Crystal, Symmetry, System, Method, Remark, Arrhenius activation energy at 300 °C of the net-transport (not tracer) diffusivity of Mo (along c) [eV], Log10 of the net-transport (not tracer) diffusivity of Mo in cm²/s at 100 °C (along c), Log10 of the net-transport (not tracer) diffusivity of Mo in cm²/s at 300 °C (along c), Log10 of the net-transport (not tracer) diffusivity of Mo in cm²/s at 400 °C (along c)
MoAl5, "R-3c, No. 167", stoichiometric compound, PBEsol + transition-state theory with r2SCAN vibrations, the same calculation in r2SCAN missed its lab check on diffusion in compounds; a lower path may exist, 5.23, -68.7, -44.1, -37.3
Mo5Si3, "I4/mcm, No. 140", stoichiometric compound, PBEsol + transition-state theory with r2SCAN vibrations, the same calculation in r2SCAN missed its lab check on diffusion in compounds; a lower path may exist, 3.21, -44.9, -29.7, -25.5